DFT results

When R-3 MgPSe3(0001) on R-3m Sb2Te3(0001) is calculated with r2SCAN+rVV10, the work of separation is 0.220 J/m², the shortest distance across is 3.72 Å and the interface dipole is -0.0468 eV. When an Au(111) [Fm-3m]/Ru5Si3(010) [Pbam] junction is calculated with r2SCAN+rVV10, the work of separation is 3.02 J/m², the shortest distance across is 2.45 Å and the contact potential is 0.560 eV. When a MoO3(100) [Pnma]/InGaSb2(100) [P-4m2] [zincblende (110)] junction is calculated with r2SCAN+rVV10, the work of separation is 0.361 J/m², the shortest distance across is 1.85 Å and the interface dipole is 2.40 eV. When Pd(111) on La2SiO5(100) (X1 oxyorthosilicate structure) is calculated with r2SCAN+rVV10, the spacing is 2.27 Å. When Fm-3m Rh(111) on Fm-3m NaI(110), fit 4 is calculated with r2SCAN+rVV10 with HSE06 band edges (remark: this method failed a lab check: a barrier's change between two metals on one substrate), the electron barrier is 2.01 eV and the hole barrier is 2.46 eV. When a WN(10-10) [P-6m2]/CuAlO2(10-10) [P6_3/mmc] junction, coincidence cell 2 is calculated with r2SCAN+rVV10, the shortest distance across is 2.03 Å and the interface dipole is 0.871 eV. When an YGa2(0001) [P6/mmm]/SrSb2O6(10-11) [P-31m] junction is calculated with r2SCAN+rVV10 (remark: this method failed a lab check: work of separation), the work of separation is 4.37 J/m². When a LaZn5(10-10) [P6/mmm]/LaScO3(100) [Pnma] junction is calculated with r2SCAN+rVV10 (remark: this method failed a lab check: work of separation), the work of separation is 1.80 J/m². When P4/nmm BaHBr(001) on P3121 Te(10-10) is calculated with r2SCAN+rVV10 with HSE06 band edges, the valence offset (film less substrate) is -1.32 eV and the conduction offset (film less substrate) is 2.35 eV. When a FeGa3(001) [P4_2/mnm]/CdS(110) [F-43m] junction, coincidence cell 2 is calculated with r2SCAN+rVV10, the work of separation is 0.994 J/m², the shortest distance across is 2.22 Å and the interface dipole is -0.441 eV. We ran r2SCAN+rVV10 on a NbRuSb(110) [F-43m]/ZrSiO4(100) [I4_1/amd] junction and found that its work of separation is 1.62 J/m², its shortest distance across is 2.06 Å and its interface dipole is 0.0463 eV. We ran DFT-HSE06 on BaSnS3 [P21/c] and found that its theoretical least direct gap is 3.19 eV and its theoretical band gap with spin-orbit coupling is 3.13 eV. We ran r2SCAN+rVV10 on a Mo2C(010) [Pbcn]/Ag4SiO4(110) [P4_2/n] junction and found that its shortest distance across is 2.10 Å and its interface dipole is 0.334 eV. When I-42d CuAlSe2(110) on Fm-3m CaF2(110) is calculated with r2SCAN+rVV10 with HSE06 band edges, the valence offset (film less substrate) is 5.20 eV and the conduction offset (film less substrate) is -1.98 eV. When Ti(0001) bonded to Hf-terminated orthorhombic perovskite-type SrHfO3(010) is calculated with r2SCAN+rVV10 (remark: this method failed a lab check: a work of adhesion's change between two substrates), the work of separation is 2.30 J/m², the work of adhesion (at most twice the metal's surface energy) is 2.30 J/m² and the contact angle is 92.5 degrees. We ran r2SCAN+rVV10 on a Mg(0001) [P6_3/mmc]/Ba3SnO(100) [Pm-3m] junction, coincidence cell 4 and found that its work of separation is 0.993 J/m², its shortest distance across is 3.57 Å and its contact potential is 1.28 eV. When F-43m CdS(110) on Cc Cu2SiS3(010) is calculated with r2SCAN+rVV10, the work of separation is 0.494 J/m², the shortest distance across is 2.22 Å and the interface dipole is -0.481 eV. We ran r2SCAN+rVV10 with HSE06 band edges on P63/mmc NbSe2(0001) on Pmn21 Cu2MgSiSe4(110) (remark: this method failed a lab check: a barrier's change between two metals on one substrate) and found that its electron barrier is 1.60 eV and its hole barrier is 0.519 eV. When Hf3InN2 [P6_3/mmc] is calculated with DFT-r2SCAN, the energy of formation is -1.40 eV/atom. When a vertical YOBr/PtO2 heterostructure of monolayers is calculated with r2SCAN+rVV10 with HSE06 band edges, the electron barrier from the lower sheet into the upper is 2.65 eV. When the 6H SiC(0001)B/MoS2(0001) [R3m] interface is calculated with r2SCAN+rVV10 with HSE06 band edges, the valence offset (film less substrate) is -0.245 eV and the conduction offset (film less substrate) is 1.26 eV. When the AgCl(100) [Fm-3m]/SrTiO3(100) [Pm-3m] interface is calculated with r2SCAN+rVV10 with HSE06 band edges, the valence offset (film less substrate) is 1.20 eV and the conduction offset (film less substrate) is 0.227 eV. When Li in contact with Ge(111) is calculated with r2SCAN with HSE06 band edges, the electron barrier is 0.457 eV and the hole barrier is 0.195 eV. When scandium in copper at 550 K is calculated with DFT-r2SCAN, the free energy of segregation to grain boundaries is -0.839 eV, the segregation energy at the deepest site is -0.983 eV and the volume added per dissolved atom is 9.34 Å³. When Ta(110) bonded to ilmenite-type MgTiO3(0001) is calculated with r2SCAN+rVV10 (remark: this method failed a lab check: a work of adhesion's change between two substrates), the work of separation is 1.93 J/m², the work of adhesion (at most twice the metal's surface energy) is 1.93 J/m² and the contact angle is 109 degrees. When monolayer ZrSe2 on As(0001) is calculated with r2SCAN+rVV10 with HSE06 band edges (remark: this method failed a lab check: a barrier's change between two contacts, against spectra), the electron barrier is 0.236 eV and the hole barrier is 0.806 eV. We ran r2SCAN+rVV10 with HSE06 band edges on the BaMg2As2(10-11) [P-3m1]/Se(10-10) [P3_121] interface, coincidence cell 2 and found that its valence offset (film less substrate) is 0.608 eV and its conduction offset (film less substrate) is 0.606 eV. We ran r2SCAN+rVV10 with HSE06 band edges on Sb(0001) bonded to matlockite-type BiOCl(001) and found that its electron barrier is 0.162 eV. When the La2Si2O7(011) [P2_1/c]/GaAs(110) [F-43m] interface is calculated with r2SCAN+rVV10 with HSE06 band edges, the valence offset (film less substrate) is -2.99 eV and the conduction offset (film less substrate) is 2.66 eV. When Rh(111) bonded to spinel-type ZnGa2O4(001) is calculated with r2SCAN+rVV10, the spacing is 1.74 Å. When the AlF3(10-14) [R-3c]/SiGe(110) [F-43m] interface is calculated with r2SCAN+rVV10 with HSE06 band edges, the valence offset (film less substrate) is -7.74 eV and the conduction offset (film less substrate) is 2.00 eV. When a vertical AlOCl/WSTe heterostructure of monolayers is calculated with HSE06 with r2SCAN's spin-orbit shift, the theoretical lower sheet's gap is 1.65 eV and the theoretical upper sheet's gap is 7.51 eV.